Simulation summary

monoclinic ZnCdMgTeSe2 (Pm) by HSE06 (remark: doubtful: it includes the strain energy of another functional's geometry) => energy of mixing from MgCdZnTe3 and MgCdZnSe3 in the R3m structure 11.62 meV/atom